When Ta4BTe8(110) surface (Pbam, No. 55) is calculated with the study of adsorption in BEEF-vdW (on RPBE's structures), the BEEF-vdW error estimate for E_ads(H) is 0.05 eV, the BEEF-vdW error estimate for E_ads(S) is 0.13 eV and the BEEF-vdW ensemble uncertainty in the adsorption energy difference between H and S is 0.13 eV.

We ran the study of adsorption in BEEF-vdW (on RPBE's structures) on MAX-phase GaTa2C(10-11) surface (slab: large) and found that its BEEF-vdW error estimate for E_ads(H) is 0.06 eV.

We ran the study of adsorption in BEEF-vdW (on RPBE's structures) on the (110) surface of Cr (Im-3m) and found that its BEEF-vdW error estimate for E_ads(H) is 0.08 eV, its BEEF-vdW error estimate for E_ads(N) is 0.34 eV and its BEEF-vdW ensemble uncertainty in the adsorption energy difference between H and N is 0.27 eV.

We ran the study of adsorption in BEEF-vdW (on RPBE's structures) on AlB2-type Ga2Ca(0001) surface and found that its BEEF-vdW error estimate for E_ads(H) is 0.19 eV.

When ZnNaGe(0001) surface (P-6m2, No. 187) (slab: large) is calculated with the study of adsorption in BEEF-vdW (on RPBE's structures), the BEEF-vdW error estimate for E_ads(H) is 0.11 eV, the σ(E_ads) of CO from the BEEF-vdW ensemble is 0.12 eV and the Bayesian error estimate (BEEF-vdW) for the difference in hydrogen and CO adsorption energies is 0.14 eV.

We ran the study of adsorption in BEEF-vdW (on RPBE's structures) on the (100) face of palladium monosilicide (PdSi) (P2_13, No. 198) and found that its BEEF-vdW error estimate for E_ads(H) is 0.43 eV, its σ(E_ads) of CO from the BEEF-vdW ensemble is 0.36 eV and its Bayesian error estimate (BEEF-vdW) for the difference in hydrogen and CO adsorption energies is 0.11 eV.

When Ti3Hf2C4(31-2) surface (C2/m, No. 12) (slab: large) is calculated with the study of adsorption in BEEF-vdW (on RPBE's structures), the BEEF-vdW error estimate for E_ads(H) is 0.12 eV.

We ran the study of adsorption in BEEF-vdW (on RPBE's structures) on ZnSc6Te2(10-10) surface (P-62m, No. 189) (slab: large) and found that its BEEF-vdW error estimate for E_ads(H) is 0.18 eV, its BEEF-vdW error estimate for E_ads(S) is 0.22 eV and its BEEF-vdW ensemble uncertainty in the adsorption energy difference between H and S is 0.15 eV.

We ran the study of adsorption in BEEF-vdW (on RPBE's structures) on Bi2Se(0001) surface (P-3m1, No. 164) and found that its BEEF-vdW error estimate for E_ads(H) is 0.16 eV.

We ran the study of adsorption in BEEF-vdW (on RPBE's structures) on GaBe2Ti2(010) surface (Cmmm, No. 65) and found that its BEEF-vdW error estimate for E_ads(H) is 0.10 eV, its σ(E_ads) of CO from the BEEF-vdW ensemble is 0.29 eV and its Bayesian error estimate (BEEF-vdW) for the difference in hydrogen and CO adsorption energies is 0.27 eV.

We ran the study of adsorption in BEEF-vdW (on RPBE's structures) on the (100) surface of Fe7Co4Ga (Cmmm) (slab: large) and found that its BEEF-vdW error estimate for E_ads(H) is 0.07 eV, its BEEF-vdW error estimate for E_ads(Cl) is 0.13 eV and its BEEF-vdW ensemble uncertainty in the adsorption energy difference between H and Cl is 0.14 eV.

When BeZrB(10-11) surface (P-6m2, No. 187) is calculated with the study of adsorption in BEEF-vdW (on RPBE's structures), the BEEF-vdW error estimate for E_ads(H) is 0.09 eV, the σ(E_ads) of OH from the BEEF-vdW ensemble is 0.27 eV and the Bayesian error estimate (BEEF-vdW) for the difference in hydrogen and OH adsorption energies is 0.19 eV.